Compound & Symmetry & Case & Method & Remark & Result \\
\hline
trigonal YSc$_5$N$_6$ & No. 164 & neutral vacancy on the nitrogen sublattice ($\mathrm{V_{N}}$) (site 3 of 3), 36-atom supercell & DFT (PBEsol) & - & electronic DOS in a window of about ±0.4 eV centered on the Fermi energy 0.137 states/eV per atom \\
trigonal Ti$_3$MoSe$_4$Te$_4$ & No. 156 & bismuth-on-tellurium substitution ($\mathrm{Bi_{Te}}$) (site 1 of 4), 25% Bi doping & r2SCAN meta-GGA & - & electronic DOS in a window of about ±0.4 eV centered on the Fermi energy 0.445 states/eV per atom \\
Ga2AlPSb2 & P3m1 & As substituting for Sb (next to 1 Al and 3 Ga), 1 in 8 & PBEsol+D3 & - & electronic DOS in a window of about ±0.4 eV centered on the Fermi energy 0.054 states/eV per atom \\
tetragonal SrFe$_2$As$_2$ & No. 139 & neutral antisite arsenic on the iron sublattice ($\mathrm{As_{Fe}}$), 25-atom supercell & DFT (PBE) & doubtful & electronic DOS in a window of about ±0.4 eV centered on the Fermi energy 0.802 states/eV per atom; spin polarization around the Fermi energy -5.39 %; cell spin magnetic moment 2.097 Bohr magnetons; largest single-site spin moment (m$_{max}$) 1.657 Bohr magnetons \\
tetragonal MnCoPdNi$_5$ & No. 123 & - & DFT (PBE) & - & electronic DOS in a window of about ±0.4 eV centered on the Fermi energy 1.097 states/eV per atom; spin polarization around the Fermi energy -52.81 %; largest single-site spin moment (m$_{max}$) 3.450 Bohr magnetons \\
orthorhombic RuB$_2$ & - & - & rev-vdW-DF2 & - & electronic DOS in a window of about ±0.4 eV centered on the Fermi energy 0.256 states/eV per atom \\
Si8CGe7 & Amm2 & Sb substituting for Ge (site 2 of 4), 7.14% Sb & DFT (PBEsol) & - & electronic DOS in a window of about ±0.4 eV centered on the Fermi energy 0.080 states/eV per atom \\
monoclinic Co$_3$Ni$_2$Si$_{10}$ & No. 12 & aluminum-on-silicon substitution ($\mathrm{Al_{Si}}$) (next to 2 Co and 2 Ni), 10% Al doping & DFT (PBEsol) & - & electronic DOS in a window of about ±0.4 eV centered on the Fermi energy 0.289 states/eV per atom \\
tetragonal Nb$_3$Sb & No. 131 & titanium-on-niobium substitution ($\mathrm{Ti_{Nb}}$) (site 2 of 2), doped with 16.7% titanium and biaxially strained by -1.6% in the (001) plane & DFT-LDA & doubtful & electronic DOS in a window of about ±0.4 eV centered on the Fermi energy 0.797 states/eV per atom \\
tetragonal ThCu$_2$Si$_2$ & No. 139 & neutral native copper interstitial ($\mathrm{Cu_{i}}$), 25-atom supercell & DFT (PBEsol) & - & electronic DOS in a window of about ±0.4 eV centered on the Fermi energy 0.331 states/eV per atom \\
trigonal ordered Ge$_{0.5}$SiSn$_{0.5}$C & No. 156 & neutral vacancy on the carbon sublattice ($\mathrm{V_{C}}$) (next to 3 Si and 1 Sn), 24-atom supercell & DFT (PBEsol) & - & electronic DOS in a window of about ±0.4 eV centered on the Fermi energy 0.201 states/eV per atom \\
rhombohedral PtZnGa$_2$Al$_2$ & No. 160 & cadmium-on-aluminum substitution ($\mathrm{Cd_{Al}}$) (4-fold site), 25% Cd doping & DFT (PBEsol) & - & electronic DOS in a window of about ±0.4 eV centered on the Fermi energy 0.343 states/eV per atom \\
Be5Au & F-43m & Si substituting for Be (6-fold site), 20% Si & PW91 & - & electronic DOS in a window of about ±0.4 eV centered on the Fermi energy 0.270 states/eV per atom \\
HfWN2 & P-6m2 & neutral W vacancy, 36-atom cell & DFT (PBE) & - & electronic DOS in a window of about ±0.4 eV centered on the Fermi energy 0.313 states/eV per atom \\
rhombohedral Cd$_3$GeS$_4$ & No. 160 & - & DFT (PBEsol) & - & electronic DOS in a window of about ±0.4 eV centered on the Fermi energy 0.103 states/eV per atom; mixing enthalpy with respect to R3m GeS and R3m CdS -6.098 meV atom⁻¹ \\
trigonal GeSi$_3$C$_3$Sn & No. 156 & neutral antisite tin on the germanium sublattice ($\mathrm{Sn_{Ge}}$), 32-atom supercell & DFT (PBEsol) & - & electronic DOS in a window of about ±0.4 eV centered on the Fermi energy 0.145 states/eV per atom \\